We ran DD-RSH-CAM with spin-orbit coupling on hexagonal zinc telluride (P6<sub>3</sub>mc, #186) and found that its calculated excess of the smallest direct bandgap over the fundamental bandgap at the DD-RSH-CAM level is 0.00 eV. When a (101) slab of intermetallic K<sub>4</sub>Au<sub>8</sub>Ga (C2/m, #12) is calculated with r²SCAN, the E<sub>vac</sub> − E<sub>F</sub> is 3.27 eV. When the zirconium molybdenum nitride Zr<sub>5</sub>MoN<sub>6</sub> (C2/m, #12) is calculated with r²SCAN, the elastic shear modulus is 141 GPa and the Young's modulus E is 360 GPa. We ran r²SCAN on intermetallic FeCo<sub>6</sub> (I4/mmm, #139) and found that its maximum local magnetic moment is 3.00 μB, its saturation magnetisation μ_0M_s is 2.15 T, its absolute DOS spin polarization at E<sub>F</sub> is 68 % and its energy change from FM to the most stable non-FM ordering is 78 meV per magnetic atom. We ran r²SCAN+rVV10 on the sodium lithium selenide NaLiSe (Pnma, #62) and found that its V/N is 19.2 Å³ per atom. We ran r²SCAN on the sodium rhenium oxide NaRe<sub>2</sub>O<sub>6</sub> (P4/mmm, #123) and found that its elastic shear modulus is 122 GPa and its Young's modulus E is 315 GPa. In the lab, LaGaO3 (orthorhombic perovskite, Pnma) shows a band gap of 4.4 eV. When rhombohedral perovskite lanthanum gallium oxide is calculated with G0W0 with the Bethe-Salpeter equation (from r²SCAN) (remark: estimated for the indirect exciton, with the direct one at 5.81 eV), the calculated optical bandgap at the G0W0/BSE level is 5.70 eV. When a (105) slab of Fe<sub>5</sub>SiB<sub>2</sub> (I4/mcm, #140) is calculated with r²SCAN, the E<sub>surf</sub> is 2.53 J m-2.